We ran optB88-vdW on the (11-20) face of Al4N3P (P3m1, No. 156) (t_film = 6.5 Å) and found that its electron affinity is 3.55 eV.